Formula  Case  Method  Remark  Result
V_O + H near the interface of o-Hf0.5Zr0.5O2(100) on amorphous SiO2  within non-crystalline SiO2, 0.6 Å from interface no. 1  r²SCAN  one site in one model; the passivant doesn't stay bonded at the defect; this method missed its lab check  length of the O-H bond, charge +3 0.973 Å; harmonic O–H stretching wavenumber in charge state +3 3639 1/cm; anharmonic O-H stretch LVM frequency, charge state +3 3457 1/cm; harmonic O–deuterium stretch wavenumber, q = +3 2649 1/cm; anharmonically corrected O-D stretch wavenumber for charge state +3 2552 1/cm
O vacancy–NH complex near the amorphous SiO2/amorphous InGaZnO4 interface (model 2)  within non-crystalline InGaZnO4, 1.3 Å from interface no. 2  r²SCAN  one site in one model; the passivant doesn't stay bonded at the defect; this method missed its lab check  length of the O-H bond, charge +6 0.970 Å; harmonic O–H stretching wavenumber in charge state +6 3678 1/cm; anharmonic O-H stretch LVM frequency, charge state +6 3493 1/cm; harmonic O–deuterium stretch wavenumber, q = +6 2677 1/cm; anharmonically corrected O-D stretch wavenumber for charge state +6 2579 1/cm
tin substituting for gallium together with added hydrogen near the amorphous Al2O3/amorphous InGaZnO4 interface  within non-crystalline InGaZnO4, 2.5 Å from interface no. 2  r²SCAN  one site in one model; this method missed its lab check  length of the O-H bond, charge +2 0.970 Å; harmonic O–H stretching wavenumber in charge state +2 3666 1/cm; anharmonic O-H stretch LVM frequency, charge state +2 3474 1/cm; harmonic O–deuterium stretch wavenumber, q = +2 2669 1/cm; anharmonically corrected O-D stretch wavenumber for charge state +2 2566 1/cm